PBEsol on HSE06 geometries run on cassiterite (SnO2), substitutional W impurity at the Sn site (W_Sn), charge +1, spin 1/2, about D2h symmetry, nucleus: O with 3 Sn at 2.06 to 2.08 Å, 3.8 Å from the atom with the most spin, mean of 4 alike (remark: sensitive to the k-mesh) finished: isotropic ¹⁷O hyperfine coupling a = -13.4 MHz, axial ¹⁷O hyperfine coupling b (A∥ = a + 2b) = -1.51 MHz, quadrupole coupling eQVzz/h of ¹⁷O = 6.60 MHz, net spin on the atom (in its Voronoi cell) = 0.011 electrons